Calculated properties

zinc-blende GaN by r²SCAN → total energy per atom referenced to the wurtzite (B4) structure 7.03 meV atom⁻¹
ZnSe in No. 194 by PET-OMAD-S (machine-learned potential) → total energy per atom referenced to the wurtzite (B4) structure 269.6 meV atom⁻¹
AlN in No. 225 by LDA → total energy per atom referenced to the wurtzite (B4) structure 80.74 meV atom⁻¹
zinc-blende BeS in F-43m by HSE06+D3(BJ) (remark: doubtful: it includes the strain energy of another functional's geometry) → total energy per atom referenced to the wurtzite (B4) structure -8.08 meV atom⁻¹